wurtzite AlN (space group P63mc), +3.6% uniaxial strain along [11-20], other dimensions held / WC / E_strain 15.18 meV atom⁻¹ / axial stress under uniaxial loading (tensile positive) 12.45 GPa
MoNbS8W2 (space group Imm2, orthorhombic), -4.5% uniaxial strain along [001], other dimensions held / PBE+D3(BJ) / E_strain 28.18 meV atom⁻¹ / axial stress under uniaxial loading (tensile positive) -11.76 GPa